First-principles data

Q: What does transition-state theory on optB88-vdW//r2SCAN+rVV10 (no better than guessing on published processes) give for the initial uptake of SiH2I2 with no inhibitor on Si(100)-(2×1), with one H on each dimer atom versus amorphous Si3N4 with 4.3 NH2 and 4.3 NH per nm² (precursor pressure at the surface 10 Pa) (remark: r2SCAN+rVV10 missed its lab check on sticking probabilities; first steps on ideal surfaces, not a film's selectivity; one patch of a glass that a learned potential made; the limits are for a further step that takes 1 s or no time; the slab has a lower form; this approach missed its lab check on selectivity; uptake on H-terminated Si is rough)?
A: The lower limit of log10 of the uptake rate on H-terminated Si over that on Si3N4 (250 °C) is -13.7, the lower limit of log10 of the uptake rate on H-terminated Si over that on Si3N4 (400 °C) is -10.2, the lower limit of log10 of the uptake rate on H-terminated Si over that on Si3N4 (550 °C) is -8.0, the upper limit of log10 of the uptake rate on H-terminated Si over that on Si3N4 (250 °C) is -11.7, the upper limit of log10 of the uptake rate on H-terminated Si over that on Si3N4 (400 °C) is -8.6 and the upper limit of log10 of the uptake rate on H-terminated Si over that on Si3N4 (550 °C) is -6.6.